Computed values

anatase TiO2 in I41/amd, Ba on Ti's site by hybrid DFT (HSE06) → (2−/0) CTL above the VBM 2.24 eV, (2−/0) CTL below the CBM 1.43 eV
tetragonal Ba3TiO5 in I4/mcm, (1 0 1) surface, terminated by a half-occupied layer of O over O and Ba by DFT (r2SCAN) → surface energy γ 0.66 J/m^2
orthorhombic Ag(AsF6)F in Pnma, (0 0 1) surface, terminated by 2 F over F, As (out of AsF2), F, 2 F (out of AsF2) and F by DFT (r2SCAN) (remark: The electron affinity lies outside the usual range, so it may be wrong) → surface energy γ 0.18 J/m^2
tetragonal HgCd3Te4 in P-4m2, hydrogen in an interstitial position (H_i) by hybrid DFT (HSE06) → (0/+) CTL above the VBM 1.11 eV, (0/+) CTL below the CBM 0.00 eV
MgCd7O8 in P3m1, self-trapped electron by DFT (r2SCAN) (remark: no self-trapped carrier was found) → energy gain upon self-trapping 0.00 eV
BaCa2(CO3)2F2 in Cmcm, (110) surface, ending in O over C by DFT (r2SCAN) → O surface-atom displacement along the outward normal, referenced to the slab center -0.07 Å
orthorhombic MoO3 in Pna2_1, oxygen self-interstitial (O_i), at the chemical potential limit most favorable to the defect by r²SCAN with HSE06 band edges → E_form (EF at midgap) 2.57 eV
monoclinic Cd2P6O17 in P2_1/c, substitutional carbon impurity at the oxygen site (CO), 2a position with (x, y, z) = (0, 0, 0) by r²SCAN with HSE06 band edges (remark: By its imaginary polar vibration the perfect crystal would distort at 0 K, and these numbers are for the undistorted form) → no. of unpaired electrons for defect charge +2 0.00, no. of unpaired electrons for defect charge +1 1, no. of unpaired electrons for defect charge 0 2, no. of unpaired electrons for defect charge -1 1, no. of unpaired electrons for defect charge -2 0.00
rhombohedral Sr6YAl(BO3)6 in R-3, substitutional magnesium impurity at the aluminum site (MgAl) by r²SCAN with HSE06 band edges (remark: further charges may be stable) → emission FWHM at 300 K for electron capture in charge state 0 0.80 eV
monoclinic Cu10Te4S13 in Cm, substitutional fluorine impurity at the sulfur site (FS), Wyckoff position 4b at (0.37, 0.37, 0.52) by r²SCAN with HSE06 band edges (remark: further charges may be stable) → (−/+) CTL above the VBM 0.65 eV, (−/+) CTL below the CBM 0.60 eV
cubic C in Fd-3m, germanium-carbon pair (Ge_C–C_i) by hybrid DFT (HSE06) → M_tot (q = +1) 1 μ_B, M_tot (q = -1) 1 μ_B
cubic HfS2 in Fd-3m, substitutional tantalum impurity at the hafnium site (TaHf) by hybrid DFT (HSE06) (remark: further charges may be stable) → (0/+) CTL above the VBM 1.43 eV, (0/+) CTL below the CBM 0.00 eV
triclinic Pb2B2O5 in P1, hydrogen in an interstitial position (H_i) by hybrid DFT (HSE06) → (−/+) CTL above the VBM 2.97 eV, (−/+) CTL below the CBM 0.79 eV
HfO2, hafnium-vacancy-assisted migration of hafnium-site silicon, monoclinic, 4- charge state by hybrid DFT (HSE06) (remark: this method missed its lab check) → migration energy Em parallel to [1 -1 -1] 5.02 eV
tetragonal perovskite SrSnO3, strontium-on-tin antisite (SrSn) by r²SCAN with HSE06 band edges (remark: further charges may be stable) → (2−/−) CTL above the VBM 1.56 eV, (2−/−) CTL below the CBM 1.91 eV
rhombohedral Sn4As3 in R-3m, (10-11) surface, terminated by Sn over As and As by r²SCAN+rVV10 → work function 4.55 eV